## tetragonal zirconium silicate(110) (I41/amd), 4.6 Å thick
LDA results
surface energy σ: 1.52 J m-2

## monoclinic Nb2Mo3(001) (C2/m), 13.7 Å thick
optB88-vdW results
remark: doubtful: it includes the strain energy of another functional's geometry
surface energy σ: 2.98 J m-2

## rhombohedral Ga5As2Sb3(11-20) (R3m), 4.2 Å thick
PBE results
remark: doubtful: it includes the strain energy of another functional's geometry
surface energy σ: 0.34 J m-2

## rhombohedral TaCu(10-10) (R-3m), 4.0 Å thick
EAM (force field) results
surface energy σ: 2.11 J m-2

## monoclinic Zr2Ti2NbN5(100) (C2/m), 4.5 Å thick
PET-MAD-S 1.6 (machine-learned potential) results
surface energy σ: 2.64 J m-2

## tetragonal molybdenum dioxide(001), 6.3 Å thick
PBEsol results
remark: doubtful: the cells may differ in a second way, such as a distortion that only some of them made, so their differences needn't come from the stated change
surface energy σ: 1.05 J m-2

## tetragonal Ti2VC2N(110) (I4mm), 6.3 Å thick
PET-MAD-S 1.6 (machine-learned potential) results
surface energy σ: 1.59 J m-2

## Cr3Te2Se (P-6m2), (11-20) surface, 7.6 Å film
PBE results
remark: doubtful: it includes the strain energy of another functional's geometry
surface energy σ: 0.33 J m-2

## δ-cesium lead iodide(010) (Pnma), 4.8 Å thick
revPBE results
remark: doubtful: it includes the strain energy of another functional's geometry
surface energy σ: 0.04 J m-2

## rhombohedral CdZnSeTe(11-20) (R3m), 10.5 Å thick
LDA results
surface energy σ: 0.27 J m-2

## Sc3InN4 (C2/m), (010) surface, 8.1 Å film
PBE results
surface energy σ: 2.35 J m-2

## tetragonal PdAu2(001) (I4/mmm), 18.1 Å thick
PBE results
surface energy σ: 0.99 J m-2

## orthorhombic Cs2LiCl3(110) (Cmcm), 8.4 Å thick
PET-OMAD-S (machine-learned potential) results
surface energy σ: 0.18 J m-2

## orthorhombic InGaAlP3(010) (Imm2), 8.0 Å thick
optB88-vdW results
remark: doubtful: it includes the strain energy of another functional's geometry
surface energy σ: 0.90 J m-2

## tetragonal BaClBr(100) (P4/nmm), 4.9 Å thick
SCAN results
remark: doubtful: it includes the strain energy of another functional's geometry
surface energy σ: 0.18 J m-2

## tetragonal LaBC(100) (I4mm), 9.9 Å thick
PET-OMAD-S (machine-learned potential) results
surface energy σ: 0.66 J m-2

## orthorhombic indium monosulfide(010) (Pnnm), 16.0 Å thick
r²SCAN results
remark: doubtful: it includes the strain energy of another functional's geometry
surface energy σ: 0.98 J m-2

## trigonal WMoN2(11-20) (P3m1), 7.3 Å thick
PET-OMAD-S (machine-learned potential) results
surface energy σ: 1.64 J m-2

## trigonal TaNbC(11-20) (P3m1), 6.3 Å thick
PET-OMAD-S (machine-learned potential) results
surface energy σ: 3.38 J m-2

## trigonal Sn2GeSeTe2(11-20) (P3m1), 6.5 Å thick
PBE results
surface energy σ: 0.30 J m-2

## WC-type molybdenum mononitride(11-20) (P-6m2), 8.6 Å thick
PBE results
surface energy σ: 1.83 J m-2

## cubic aluminum nitride(110) (F-43m), 6.2 Å thick
PBEsol results
surface energy σ: 2.40 J m-2

## rutile vanadium dioxide(100), 6.8 Å thick
PBEsol results
surface energy σ: 0.78 J m-2

## moncheite (platinum ditelluride), (10-10) surface, 7.0 Å thick
CHGNet 0.3.0 (machine-learned potential) results
surface energy σ: 0.36 J m-2